DFT results

CuAl (space group C2/m), Co on Cu's site, the 4i Cu site whose nearest neighbor is Al at 2.38 Å, cell with β = 125° by PBEsol (remark: not checked against measurements) -> relative formation energy of Co (most stable site = 0) under extreme Cu-rich conditions, at which a native defect forms at no energy cost 0.00 eV, relative formation energy of Co (most stable site = 0) under extreme Al-rich conditions, at which a native defect forms at no energy cost 0.00 eV, defect formation energy relative to the lowest-energy Co site, with chemical potentials halfway between their extremes 0.00 eV